Computed values

Within a learned potential, Cu2 H2 Pd1 in P-3m1, No. 164 (pair: Cu Pd) is found to have a lowest energy to swap two atoms with a machine-learned force field (MLFF-optimized cells, not reoptimized by DFT) of -0.45 eV and a machine-learned potential energy difference, lowest competing ordering minus the given structure, in cells relaxed by that potential and not by DFT (smallest cells, or any size if clearly below that structure) of -40 meV/atom.